crystal	case	theory	remark	result
bcc Mo bicrystal containing interstitial H at an asymmetric Σ75 boundary, (3 4̄ 0)∥(2 1̄1 10), misoriented by 52.2°	210 sites prescreened with a machine-learned potential, this one at rank 3 from the most stable, 0.67 solute atoms per square nanometre	LAK + Landauer transport	the same calculation in r2SCAN missed its lab check on pure metals' clean boundaries	added area-specific resistance vs. the undoped boundary 0.005 fΩ m²; areal resistance 1.00 fΩ m²; mean electron reflectance with the (3 4̄ 0) grain as the incident side 53.7 %; mean electron reflectance with the (2 1̄1 10) grain as the incident side 52.9 %; Landauer conductance divided by cross-sectional area 0.5308 ×10¹⁵ S/m²
fcc Cu Σ3(112)[11̄0] symmetric tilt GB with Ag solute	substitutional (Cu replaced), solute loading 3.19 atoms per nm²	r²SCAN + Landauer transport	this method missed its lab check on pure metals' clean boundaries; may not be converged	added area-specific resistance vs. the undoped boundary 0.039 fΩ m²; areal resistance 0.144 fΩ m²; mean reflection coefficient for electrons 14.0 %; Landauer conductance divided by cross-sectional area 0.9695 ×10¹⁵ S/m²
interstitial hydrogen impurity at a Σ5 [001](310) symmetric tilt boundary in RuAl (CsCl structure)	solute concentration per unit boundary area: 3.55 nm⁻²	LAK + Landauer transport	the same calculation in r2SCAN missed its lab check on pure metals' clean boundaries	added area-specific resistance vs. the undoped boundary -0.23 fΩ m²; areal resistance 2.33 fΩ m²; mean reflection coefficient for electrons 75.2 %; Landauer conductance divided by cross-sectional area 0.3228 ×10¹⁵ S/m²
interstitial O at the (10 9̄ 1̄ 7)/(5 1̄1 6 7) asymmetric grain boundary (22°) of hcp Ru	136 sites prescreened with a machine-learned potential, this one at rank 55 from the most stable, 0.84 solute atoms per square nanometre	r²SCAN + Landauer transport	this method missed its lab check on pure metals' clean boundaries	added area-specific resistance vs. the undoped boundary -0.008 fΩ m²; areal resistance 0.654 fΩ m²; mean electron reflectance with the (10 9̄ 1̄ 7) grain as the incident side 50.4 %; mean electron reflectance with the (5 1̄1 6 7) grain as the incident side 51.6 %; Landauer conductance divided by cross-sectional area 0.7792 ×10¹⁵ S/m²
fcc Rh Σ27 (1 4̄ 1)/(1̄1 4̄ 5) asymmetric grain boundary (θ = 35.4°) with interstitial O	146 sites prescreened with a machine-learned potential, this one at rank 46 from the most stable, 1.09 solute atoms per square nanometre	r²SCAN + Landauer transport	this method missed its lab check on pure metals' clean boundaries	added area-specific resistance vs. the undoped boundary 0.026 fΩ m²; areal resistance 0.471 fΩ m²; mean electron reflectance with the (1 4̄ 1) grain as the incident side 52.8 %; mean electron reflectance with the (1̄1 4̄ 5) grain as the incident side 52.4 %; Landauer conductance divided by cross-sectional area 1.116 ×10¹⁵ S/m²
Sn substituting for Ni at the Σ5 (310)[001] symmetric tilt grain boundary in CsCl-type NiAl	1.29 solute atoms per nm²	PBEsol + Landauer transport	the same calculation in r2SCAN missed its lab check on pure metals' clean boundaries; may not be converged	added area-specific resistance vs. the undoped boundary 0.085 fΩ m²; areal resistance 0.641 fΩ m²; mean reflection coefficient for electrons 39.2 %; Landauer conductance divided by cross-sectional area 0.6119 ×10¹⁵ S/m²